Simulation summary

Cu2Te2I (space group Immm), wavelength: 1500, thickness: 10 by r²SCAN+rVV10, from the optical spectrum → plasma energy of the free electrons 5.54 eV
tetragonal MgIr4Al3 (space group P4/mmm, tetragonal) by r2SCAN → volume 13.7 Å³ per atom